- interstitial F in non-crystalline InGaZnO4, site of a three-coordinate fluoride anion at charge -1, F bound to two In atoms at 2.12 and 2.28 Å and one Zn at 2.23 Å, Fermi energy at the conduction band edge, with respect to ½F2: HSE06 (remark: a learned potential made the glass; not checked against measurements; one site in one model; includes a lasting rearrangement of the glass) defect formation energy, q = -1 -3.26 eV
- Ru(CH2C(CH)CH2) adsorbed on Ru/Si-terminated CsCl-type RuSi(110): r²SCAN+rVV10//rev-vdW-DF2 (remark: the same calculation in rev-vdW-DF2 missed its lab check) formation energy relative to Ru(s), CH4(g) and H2(g) 5.39 eV
- Mo adatom on the bcc Mo(321) surface, unreconstructed surface: r2SCAN (remark: not checked against measurements) formation energy, with the bulk as the reference state 0.63 eV
- Si vacancy near the pseudomorphic Si0.75Ge0.25/Si(001) interface, 4.8 Å into the Si from interface 1, at a site bonded to 4 Si, Fermi level at the VBM of Si0.75Ge0.25, against Si: HSE06 (remark: one site in one model; not checked against measurements) formation energy (q = +2) 4.48 eV, formation energy (q = +1) 4.30 eV, formation energy (q = 0) 4.20 eV, formation energy (q = -1) 4.67 eV, formation energy (q = -2) 5.29 eV